Calculated properties

r²SCAN+U predicts that monoclinic CuMn4O8 [C2/m, No. 12] has a bulk modulus of 75 GPa.
r²SCAN+U gives Tl2Co(H2P2O7)2·2H2O [P-1] a bulk modulus of 24 GPa.
r²SCAN+rVV10 predicts that orthorhombic Ca4SbNSe [Cmcm, No. 63] has a bulk modulus of 55 GPa.
r²SCAN+rVV10 gives Zn5Te4Se [P3m1] a bulk modulus of 54 GPa.
DFT (r2SCAN) predicts that Mn2Pd4Pt3 [C2/m] has a bulk modulus of 188 GPa.
DFT (r2SCAN) predicts that rhombohedral Ta4Cr9 [R-3m, No. 166] has a bulk modulus of 221 GPa.
DFT (r2SCAN) gives Y3MgN [R-3c] a bulk modulus of 72 GPa.
r²SCAN+rVV10 gives triclinic C25H25BrO5 [P1, No. 1] a bulk modulus of 10 GPa.